PdAgAu4 (space group C2/m, no. 12) was studied in PET-MAD-S 1.6 (machine-learned potential), where its Voigt–Reuss–Hill shear modulus equals 26.92 GPa, its Young's modulus (Voigt–Reuss–Hill average) equals 74.97 GPa, its Poisson's ratio from the Hill-averaged bulk and shear moduli equals 0.393, its longitudinal wave velocity of the polycrystalline aggregate equals 3.077 km s⁻¹, its shear sound speed (polycrystalline) equals 1.294 km s⁻¹ and its Debye temperature Θ_D from the average sound velocity equals 168.6 K.

BiYSr2O2Te3 (space group Cm, no. 8) was studied in SevenNet-l3i5 (machine-learned potential), where its Voigt–Reuss–Hill shear modulus equals 15.69 GPa, its Young's modulus (Voigt–Reuss–Hill average) equals 40.52 GPa, its Poisson's ratio from the Hill-averaged bulk and shear moduli equals 0.291, its longitudinal wave velocity of the polycrystalline aggregate equals 3.046 km s⁻¹, its shear sound speed (polycrystalline) equals 1.653 km s⁻¹ and its Debye temperature Θ_D from the average sound velocity equals 179.7 K.

CoFeNi8 (space group Cmmm, no. 65) was studied in MACE-MPA-0 (machine-learned potential), where its Voigt–Reuss–Hill shear modulus equals 93.95 GPa, its Young's modulus (Voigt–Reuss–Hill average) equals 244.5 GPa, its Poisson's ratio from the Hill-averaged bulk and shear moduli equals 0.301, its longitudinal wave velocity of the polycrystalline aggregate equals 6.129 km s⁻¹, its shear sound speed (polycrystalline) equals 3.268 km s⁻¹ and its Debye temperature Θ_D from the average sound velocity equals 488.3 K.

Within PET-OMat-S (machine-learned potential), V2Mn2C3 (space group C2/m) is found to have a Voigt–Reuss–Hill shear modulus of 118.4 GPa, a Young's modulus (Voigt–Reuss–Hill average) of 295.1 GPa, a Poisson's ratio from the Hill-averaged bulk and shear moduli of 0.246, a longitudinal wave velocity of the polycrystalline aggregate of 7.666 km s⁻¹, a shear sound speed (polycrystalline) of 4.448 km s⁻¹ and a Debye temperature Θ_D from the average sound velocity of 686.2 K.

PdSr3Na (space group I4mm, no. 107) was studied in PET-MAD-S 1.6 (machine-learned potential), where its Voigt–Reuss–Hill shear modulus equals 6.94 GPa, its Young's modulus (Voigt–Reuss–Hill average) equals 17.83 GPa, its stiffness matrix element C11 equals 33.80 GPa, its stiffness matrix element C12 equals 10.70 GPa, its stiffness matrix element C13 equals 6.72 GPa and its stiffness matrix element C33 equals 17.03 GPa.

Within PET-OMat-S (machine-learned potential), MoTa2Ti (space group Fm-3m, no. 225) is found to have a Voigt–Reuss–Hill shear modulus of 38.28 GPa, a Young's modulus (Voigt–Reuss–Hill average) of 107.1 GPa, a total-energy difference E − E_Immm of 19.76 meV per atom, a Poisson's ratio from the Hill-averaged bulk and shear moduli of 0.399, a longitudinal wave velocity of the polycrystalline aggregate of 4.309 km s⁻¹ and a shear sound speed (polycrystalline) of 1.770 km s⁻¹.

Y4PSe2S (space group P2/m) was studied in MACE-MPA-0 (machine-learned potential), where its Voigt–Reuss–Hill shear modulus equals 45.42 GPa, its Young's modulus (Voigt–Reuss–Hill average) equals 113.7 GPa, its Poisson's ratio from the Hill-averaged bulk and shear moduli equals 0.252, its longitudinal wave velocity of the polycrystalline aggregate equals 5.146 km s⁻¹, its shear sound speed (polycrystalline) equals 2.963 km s⁻¹ and its Debye temperature Θ_D from the average sound velocity equals 343.8 K.

Within MACE-MPA-0 (machine-learned potential), Mg4Ir3RhPt4Zn4 (space group P-43m) is found to have a Voigt–Reuss–Hill shear modulus of 55.54 GPa, a Young's modulus (Voigt–Reuss–Hill average) of 149.1 GPa, a stiffness matrix element C11 of 187.2 GPa, a stiffness matrix element C12 of 142.7 GPa, a stiffness matrix element C44 of 100.8 GPa and a Poisson's ratio from the Hill-averaged bulk and shear moduli of 0.342.